DFT results

We ran RPBE ΔSCF on r2SCAN+rVV10 geometries on a surface Ru atom (bonded to 9 Ru, and to Cl and Si of the adsorbate; 1.2 Å below the adsorbate-free surface's top heavy atom) beside reacted SiH3Cl (split into ClHSi (on O and Ru) and 2 × H (on Ru)) on Ru(0001), with a quarter layer of O in hcp hollows (2×2) (coverage 0.99 per nm²) (remark: its lab check passed, but had no case like this; other products may be lower) and found that its binding energy of the Ru 3d5/2 photoemission line (zero at the Fermi level, calibrated using one measured line) is 279.73 eV and its ΔBE(Ru 3d5/2) vs. the substrate peak is -0.26 eV.